- monoclinic HfO$_2$ in P2$_1$/c, no. 14, S$_{O}$–Lu$_{Hf}$ complex, charge 0, spin 1/2, on the O site with 3 Hf at a mean 2.08 Å, about C1 symmetry, nucleus: Lu with 6 O at 2.14 to 2.31 Å and 1 S at 2.89 Å, part of the defect, 2.89 Å from the atom with the most spin: r²SCAN on HSE06 geometries (remark: this charge is never the stable one) net unpaired spin inside the atomic Voronoi polyhedron 0.022 electrons
- GaAs, V$_{As}$–Sn$_{Ga}$ complex, charge +1, spin 1/2, about Cs symmetry, nucleus: Sn with 3 As at 2.71 to 2.73 Å, part of the defect, 3.32 Å from the atom with the most spin: hybrid DFT (HSE06) (remark: this charge is never the stable one) net unpaired spin inside the atomic Voronoi polyhedron 0.088 electrons, atomic s spin population ρ$_s$ (PAW sphere) 0.053 electrons, p-projected spin magnetization within the atom's PAW sphere 0.008 electrons, integrated d spin density inside the atomic PAW sphere 0.006 electrons
- bixbyite In$_2$O$_3$, Cd$_{In}$, charge 0, spin 1/2, on the In site with 6 O at a mean 2.19 Å, about C2 symmetry, nucleus: In with 6 O at 2.14 to 2.23 Å, 4.33 Å from the atom with the most spin, mean of 2 alike: hybrid DFT (HSE06) net unpaired spin inside the atomic Voronoi polyhedron -0.002 electrons, atomic s spin population ρ$_s$ (PAW sphere) -0.001 electrons, p-projected spin magnetization within the atom's PAW sphere -0.001 electrons
- alpha-Al2O3 in R-3c, Hf on Al's site next to Si on Al's site, charge -1, spin 1/2, about C3 symmetry, nucleus: Si with 3 O at 1.87 Å, part of the defect and with the most spin: DD-PBE0 on HSE06 geometries (remark: this charge is never the stable one) net unpaired spin inside the atomic Voronoi polyhedron 0.490 electrons
- 4H-SiC in P6$_3$mc, no. 186, Mg$_{Si}$–Mg$_{Si}$ complex, 4H polytype, charge 0, spin 2, on the hexagonal site of Si and the quasi-cubic site of Si, about C1 symmetry, nucleus: Si with 4 C at 1.82 to 1.89 Å, 1.82 Å from the atom with the most spin: DD-PBE0 on HSE06 geometries (remark: a state with opposed spins is lower; the ground state is unsure) net unpaired spin inside the atomic Voronoi polyhedron 0.015 electrons
- cubic diamond (C), W$_{C}$, charge +1, spin 1/2, about D2d symmetry, nucleus: C with 4 C at 1.50 to 1.56 Å, 2.61 Å from the atom with the most spin, mean of 8 alike: r²SCAN on HSE06 geometries net unpaired spin inside the atomic Voronoi polyhedron 0.020 electrons
- Si, Ge$_{Si}$–Au$_{Si}$ complex, charge 0, spin 3/2, about C3v symmetry, nucleus: Si with 4 Si at 2.35 to 2.36 Å, 6.02 Å from the atom with the most spin, mean of 3 alike: hybrid DFT (HSE06) (remark: the ground state is unsure) net unpaired spin inside the atomic Voronoi polyhedron 0.033 electrons, atomic s spin population ρ$_s$ (PAW sphere) 0.002 electrons, p-projected spin magnetization within the atom's PAW sphere 0.013 electrons, integrated d spin density inside the atomic PAW sphere 0.001 electrons
- wurtzite GaN in P63mc, Al on Ga's site next to Mn on Ga's site, charge 0, spin 2, about Cs symmetry, nucleus: Mn with 4 N at 1.95 to 2.02 Å, part of the defect and with the most spin: r²SCAN on HSE06 geometries net unpaired spin inside the atomic Voronoi polyhedron 3.724 electrons
- zinc-blende SiGe, Mn$_{i}$, an ordered alloy, charge +1, spin 2, about C3v symmetry, nucleus: Ge with 4 Si at 2.39 to 2.40 Å, 4.9 Å from the atom with the most spin, mean of 3 alike: DD-PBE0 on HSE06 geometries net unpaired spin inside the atomic Voronoi polyhedron 0.018 electrons
- β-Si$_3$N$_4$, B$_{Si}$–Al$_{Si}$ complex, charge -1, spin 1/2, about Cs symmetry, nucleus: Si with 4 N at 1.71 to 1.78 Å, 1.78 Å from the atom with the most spin: r²SCAN on HSE06 geometries net unpaired spin inside the atomic Voronoi polyhedron 0.003 electrons
- monoclinic ZrO$_2$ in P2$_1$/c, no. 14, V$_{O}$–Cl$_{O}$ complex, charge +2, spin 1/2, on the O site with 3 Zr at a mean 2.09 Å and the O site with 3 Zr at a mean 2.09 Å, about C1 symmetry, nucleus: Zr with 6 O at 2.03 to 2.29 Å and 1 Cl at 2.55 Å, 6.07 Å from the atom with the most spin: hybrid DFT (HSE06) net unpaired spin inside the atomic Voronoi polyhedron 0.015 electrons, atomic s spin population ρ$_s$ (PAW sphere) 0.003 electrons, p-projected spin magnetization within the atom's PAW sphere 0.001 electrons, integrated d spin density inside the atomic PAW sphere 0.008 electrons
- cubic Y$_2$O$_3$ in Ia-3, no. 206, N$_{O}$–Hf$_{Y}$ complex, charge -1, spin 1/2, on the Y site with 6 O at a mean 2.28 Å, about C1 symmetry, nucleus: Hf with 1 N at 2.03 Å and 5 O at 2.09 to 2.35 Å, part of the defect, 3.58 Å from the atom with the most spin: hybrid DFT (HSE06) net unpaired spin inside the atomic Voronoi polyhedron 0.004 electrons, integrated d spin density inside the atomic PAW sphere 0.004 electrons
- HfZrO$_4$ in Pc, no. 7, Ti$_{Hf}$–Sr$_{Hf}$ complex, polar orthorhombic phase, Hf and Zr in alternate (001) planes, charge -1, spin 1/2, about C1 symmetry, nucleus: Sr with 8 O at 2.33 to 3.02 Å, part of the defect, 2.33 Å from the atom with the most spin: PBEsol on HSE06 geometries (remark: this charge is never the stable one) net unpaired spin inside the atomic Voronoi polyhedron 0.021 electrons
- zinc-blende GaP in F-43m, O on P's site next to Zn on Ga's site, charge -1, spin 1/2, about Cs symmetry, nucleus: Ga with 4 P at 2.36 to 2.37 Å, 3.94 Å from the atom with the most spin: hybrid DFT (HSE06) (remark: this charge is never the stable one) net unpaired spin inside the atomic Voronoi polyhedron 0.023 electrons, atomic s spin population ρ$_s$ (PAW sphere) 0.007 electrons, p-projected spin magnetization within the atom's PAW sphere 0.009 electrons, integrated d spin density inside the atomic PAW sphere 0.004 electrons
- rutile SnO$_2$, Cu$_{Sn}$, charge 0, spin 3/2, about C2v symmetry, nucleus: Sn with 6 O at 2.05 to 2.09 Å, 3.15 Å from the atom with the most spin, mean of 2 alike: r²SCAN on HSE06 geometries (remark: the ground state is unsure) net unpaired spin inside the atomic Voronoi polyhedron -0.002 electrons
- Ge, Co$_{Ge}$, at the measured lattice, charge 0, spin 1/2, about C3v symmetry, nucleus: Co with 4 Ge at 2.35 to 2.38 Å, part of the defect and with the most spin: hybrid DFT (HSE06) (remark: may be spin-contaminated) net unpaired spin inside the atomic Voronoi polyhedron 2.160 electrons, atomic s spin population ρ$_s$ (PAW sphere) 0.017 electrons, p-projected spin magnetization within the atom's PAW sphere 0.011 electrons, integrated d spin density inside the atomic PAW sphere 2.039 electrons
- α-quartz SiO2 in P3221, Sn on Si's site next to Zr on Si's site, charge +1, spin 1/2, about C1 symmetry, nucleus: Si with 4 O at 1.59 to 1.63 Å, 3.71 Å from the atom with the most spin: DD-PBE0 on HSE06 geometries net unpaired spin inside the atomic Voronoi polyhedron 0.000 electrons
- rutile (TiO$_2$), Tc$_{Ti}$, charge +2, spin 1/2, about C2 symmetry, nucleus: Tc with 6 O at 1.74 to 2.12 Å, part of the defect and with the most spin: DD-PBE0 on HSE06 geometries net unpaired spin inside the atomic Voronoi polyhedron 0.765 electrons
- alpha-quartz GeO$_2$ in P3$_1$21, no. 152, Hf$_{Ge}$–Al$_{Ge}$ complex, charge 0, spin 1/2, about C1 symmetry, nucleus: Ge with 4 O at 1.73 to 1.75 Å, 3.62 Å from the atom with the most spin: hybrid DFT (HSE06) (remark: HSE06, which gave the structure, may spread the hole too far) net unpaired spin inside the atomic Voronoi polyhedron -0.002 electrons, atomic s spin population ρ$_s$ (PAW sphere) -0.002 electrons, p-projected spin magnetization within the atom's PAW sphere -0.004 electrons, integrated d spin density inside the atomic PAW sphere 0.003 electrons
- hexagonal La$_2$O$_3$, N$_{O}$–Ge$_{La}$ complex, charge +1, spin 1/2, on the O site with 4 La at a mean 2.39 Å, about C1 symmetry, nucleus: La with 7 O at 2.40 to 2.75 Å, 4.98 Å from the atom with the most spin: hybrid DFT (HSE06) (remark: this charge is never the stable one) net unpaired spin inside the atomic Voronoi polyhedron 0.004 electrons, atomic s spin population ρ$_s$ (PAW sphere) 0.001 electrons, p-projected spin magnetization within the atom's PAW sphere 0.002 electrons, integrated d spin density inside the atomic PAW sphere 0.001 electrons, atomic f spin population ρ$_f$ (PAW sphere) 0.001 electrons
- AlN, Zr$_{Al}$–Ga$_{Al}$ complex, charge 0, spin 1/2, about Cs symmetry, nucleus: Al with 4 N at 1.85 to 1.90 Å, 3.21 Å from the atom with the most spin, mean of 2 alike: DD-PBE0 on HSE06 geometries net unpaired spin inside the atomic Voronoi polyhedron 0.007 electrons
- ZnO, Na$_{Zn}$–Ag$_{Zn}$ complex, charge 0, spin 1, about Cs symmetry, nucleus: Zn with 4 O at 1.95 to 1.96 Å, 3.35 Å from the atom with the most spin, mean of 2 alike: DD-PBE0 on HSE06 geometries net unpaired spin inside the atomic Voronoi polyhedron 0.006 electrons
- InP, Cd$_{In}$–Cd$_{In}$ complex, charge -1, spin 1/2, about C2v symmetry, nucleus: In with 4 P at 2.55 to 2.56 Å, 10.54 Å from the atom with the most spin, mean of 2 alike: r²SCAN on HSE06 geometries (remark: probably depends on the cell's size) net unpaired spin inside the atomic Voronoi polyhedron 0.002 electrons